Calculated properties

* NH-terminated TiN(111) (a full NH monolayer on the sites of the next N layer), reaction N-H* + MoF6 → N-MoF5* + HF, in-plane cell area 0.93 nm²: rev-vdW-DF2//r2SCAN+rVV10 (remark: r2SCAN+rVV10 missed its lab check on barriers; crowded by its periodic images; the adsorbed molecule is an ion) activation barrier relative to the adsorbed state 1.75 eV
* clean (110) facet of W, reaction HfCp(OMe)3 → C8H13HfO3* + H* (by C-H scission; HfCp(OMe)3 = (cyclopentadienyl)trimethoxohafnium) at a full inhibitor layer of aniline (bound by aniline → C6H6N* + ½ H2; 2.7 per nm²), 1.48 nm² surface unit cell, gas-phase pressure of 10 Pa: transition-state theory on r2SCAN+rVV10 (remark: not checked against measurements; with estimated vibrations) lg(A/s⁻¹) for the forward reaction of the adsorbed reactant, T = 250 °C 7.1, log10 of the first-order rate constant for reaction of the adsorbed species, in s⁻¹, at 250 °C -0.9
* amorphous SiO2 with 4.1 OH/nm², bis(N,N'-diisopropylacetamidinato)manganese adsorbed on a full inhibitor layer of (dimethylamino)trimethylsilane (bound by SiMe3(NMe2) + H* → SiC3H9* + C2H7N; 2.8 per nm²), less one molecule per cell,, in-plane cell area 1.45 nm²: optB88-vdW//r2SCAN+rVV10 (remark: not checked against measurements; crowded by its periodic images; one patch of a glass that a learned potential made; the slab has a lower form) molecular adsorption energy, E(surface + molecule) − E(surface) − E(molecule) -1.32 eV
* amorphous HfO2 with no terminating surface groups, reaction Ru(tmm)(CO)3 → RuC7H6O3* (in which its C bonds to the surface's O; Ru(tmm)(CO)3 = tricarbonyl(trimethylenemethane)ruthenium), 1.19 nm² surface unit cell, gas-phase pressure of 10 Pa: transition-state theory on rev-vdW-DF2//r2SCAN+rVV10 (remark: this method missed its lab check on sticking probabilities; one patch of a glass that a learned potential made; the adsorbed molecule has a nearly broken bond) Arrhenius parameter Ea for the rate constant from the adsorbed state at 250 °C 0.24 eV, log10 of the first-order rate constant for reaction of the adsorbed species, in s⁻¹, at 250 °C 10.3, log10 of the forward turnover frequency in s⁻¹ at 250 °C, neglecting the reverse reaction 3.2
* clean (0001) facet of Ru, reaction Ta(NtBu)(NMe2)3 → Ta(NtBu)(NMe2)2* + NMe2* (Ta(NtBu)(NMe2)3 = (tert-butylimido)tris(dimethylamido)tantalum) at a full inhibitor layer of butanethiol (bound by BuSH → C4H9S* + ½ H2; 5.7 per nm²), less one molecule per cell,, 1.57 nm² surface unit cell, gas-phase pressure of 10 Pa: transition-state theory on rev-vdW-DF2//r2SCAN+rVV10 (remark: not checked against measurements; a structure isn't fully relaxed; from a constrained structure, not a true saddle; with estimated vibrations) log10 of the first-order rate constant for reaction of the adsorbed species, in s⁻¹, at 250 °C -44.8